r2SCAN meta-GGA predicts that Mg4TiAu5 [Pmmm] has an average volume of magnesium atoms by Bader partitioning of 5.7 Å^3, an average volume of titanium atoms by Bader partitioning of 10.8 Å^3 and an average volume of gold atoms by Bader partitioning of 28.1 Å^3. r2SCAN meta-GGA gives sulvanite-type Cu3TaS4 [P-43m] an average volume of copper atoms by Bader partitioning of 14.2 Å^3, an average volume of tantalum atoms by Bader partitioning of 12.9 Å^3 and an average volume of sulfur atoms by Bader partitioning of 27.6 Å^3. r2SCAN+rVV10 gives KLiTlBr3 [P2_1/m] an average volume of potassium atoms by Bader partitioning of 21.7 Å^3, an average volume of lithium atoms by Bader partitioning of 3.8 Å^3, an average volume of thallium atoms by Bader partitioning of 33.5 Å^3 and an average volume of bromine atoms by Bader partitioning of 42.2 Å^3. r2SCAN meta-GGA gives ZrRhPd [Cmmm] an average volume of zirconium atoms by Bader partitioning of 12.7 Å^3, an average volume of rhodium atoms by Bader partitioning of 19.4 Å^3 and an average volume of palladium atoms by Bader partitioning of 16.8 Å^3. r2SCAN meta-GGA gives MoCrGa [I4mm] an average volume of molybdenum atoms by Bader partitioning of 16.6 Å^3, an average volume of chromium atoms by Bader partitioning of 11.6 Å^3 and an average volume of gallium atoms by Bader partitioning of 14.6 Å^3. r2SCAN+rVV10 gives RaGa2I8 [C2/m] an average volume of radium atoms by Bader partitioning of 35.7 Å^3, an average volume of gallium atoms by Bader partitioning of 15.1 Å^3 and an average volume of iodine atoms by Bader partitioning of 50.8 Å^3. r2SCAN meta-GGA predicts that Sr2Rh3PdSn4 [P-4m2] has an average volume of strontium atoms by Bader partitioning of 19.0 Å^3, an average volume of rhodium atoms by Bader partitioning of 24.4 Å^3, an average volume of palladium atoms by Bader partitioning of 22.5 Å^3 and an average volume of tin atoms by Bader partitioning of 22.9 Å^3. r2SCAN meta-GGA predicts that Ta13Sn3 [Amm2] has an average volume of tantalum atoms by Bader partitioning of 18.0 Å^3 and an average volume of tin atoms by Bader partitioning of 21.8 Å^3. r2SCAN+rVV10 predicts that Cs2LiGaAs2 [Ibam] has an average volume of cesium atoms by Bader partitioning of 37.5 Å^3, an average volume of lithium atoms by Bader partitioning of 4.1 Å^3, an average volume of gallium atoms by Bader partitioning of 16.2 Å^3 and an average volume of arsenic atoms by Bader partitioning of 38.2 Å^3. r2SCAN meta-GGA gives T-La2CuO4 [I4/mmm] an average volume of lanthanum atoms by Bader partitioning of 17.9 Å^3, an average volume of copper atoms by Bader partitioning of 8.2 Å^3 and an average volume of oxygen atoms by Bader partitioning of 12.5 Å^3. r2SCAN meta-GGA predicts that CsTl2(CO3)2 [P-1] has an average volume of cesium atoms by Bader partitioning of 36.6 Å^3, an average volume of thallium atoms by Bader partitioning of 24.1 Å^3, an average volume of carbon atoms by Bader partitioning of 3.3 Å^3 and an average volume of oxygen atoms by Bader partitioning of 16.0 Å^3. r2SCAN meta-GGA predicts that K3NaCd2F9 [P-3m1] has an average volume of potassium atoms by Bader partitioning of 20.7 Å^3, an average volume of sodium atoms by Bader partitioning of 7.2 Å^3, an average volume of cadmium atoms by Bader partitioning of 12.8 Å^3 and an average volume of fluorine atoms by Bader partitioning of 16.3 Å^3. r2SCAN+rVV10 predicts that Bi3PSe3 [P2_1/m] has an average volume of bismuth atoms by Bader partitioning of 25.2 Å^3, an average volume of phosphorus atoms by Bader partitioning of 26.4 Å^3 and an average volume of selenium atoms by Bader partitioning of 33.7 Å^3. r2SCAN meta-GGA gives MgIrP [Pnma] an average volume of magnesium atoms by Bader partitioning of 5.4 Å^3, an average volume of iridium atoms by Bader partitioning of 22.0 Å^3 and an average volume of phosphorus atoms by Bader partitioning of 17.0 Å^3. r2SCAN meta-GGA gives Mg2Pd6BAs [P-1] an average volume of magnesium atoms by Bader partitioning of 6.2 Å^3, an average volume of palladium atoms by Bader partitioning of 20.0 Å^3, an average volume of boron atoms by Bader partitioning of 6.0 Å^3 and an average volume of arsenic atoms by Bader partitioning of 17.9 Å^3. r2SCAN meta-GGA predicts that SrCaCu2Ge2 [P-3m1] has an average volume of strontium atoms by Bader partitioning of 19.8 Å^3, an average volume of calcium atoms by Bader partitioning of 14.2 Å^3, an average volume of copper atoms by Bader partitioning of 20.2 Å^3 and an average volume of germanium atoms by Bader partitioning of 28.6 Å^3. r2SCAN meta-GGA predicts that MgV4Rh5 [P4/mmm] has an average volume of magnesium atoms by Bader partitioning of 5.3 Å^3, an average volume of vanadium atoms by Bader partitioning of 9.7 Å^3 and an average volume of rhodium atoms by Bader partitioning of 18.9 Å^3. r2SCAN meta-GGA predicts that SrPtSn3 [I4mm] has an average volume of strontium atoms by Bader partitioning of 20.8 Å^3, an average volume of platinum atoms by Bader partitioning of 28.9 Å^3 and an average volume of tin atoms by Bader partitioning of 27.2 Å^3. r2SCAN+rVV10 gives CsSnSbI6 [P312] an average volume of cesium atoms by Bader partitioning of 41.6 Å^3, an average volume of tin atoms by Bader partitioning of 25.4 Å^3, an average volume of antimony atoms by Bader partitioning of 23.5 Å^3 and an average volume of iodine atoms by Bader partitioning of 54.6 Å^3. r2SCAN+rVV10 predicts that Ra2PoO [P4/nmm] has an average volume of radium atoms by Bader partitioning of 32.4 Å^3, an average volume of polonium atoms by Bader partitioning of 60.6 Å^3 and an average volume of oxygen atoms by Bader partitioning of 17.2 Å^3. r2SCAN meta-GGA gives SrRhGa4 [Pmma] an average volume of strontium atoms by Bader partitioning of 18.8 Å^3, an average volume of rhodium atoms by Bader partitioning of 20.4 Å^3 and an average volume of gallium atoms by Bader partitioning of 19.3 Å^3. r2SCAN+rVV10 gives C20H24CoN14O4 [P-1] an average volume of cobalt atoms by Bader partitioning of 9.2 Å^3, an average volume of carbon atoms by Bader partitioning of 9.6 Å^3, an average volume of oxygen atoms by Bader partitioning of 17.7 Å^3, an average volume of nitrogen atoms by Bader partitioning of 13.2 Å^3 and an average volume of hydrogen atoms by Bader partitioning of 4.8 Å^3. r2SCAN meta-GGA gives Pd8Bi2Te [C2/m] an average volume of palladium atoms by Bader partitioning of 17.0 Å^3, an average volume of bismuth atoms by Bader partitioning of 20.2 Å^3 and an average volume of tellurium atoms by Bader partitioning of 18.7 Å^3. r2SCAN+rVV10 predicts that Tc2O3Br4 [C2/m] has an average volume of technetium atoms by Bader partitioning of 11.4 Å^3, an average volume of oxygen atoms by Bader partitioning of 13.3 Å^3 and an average volume of bromine atoms by Bader partitioning of 33.9 Å^3.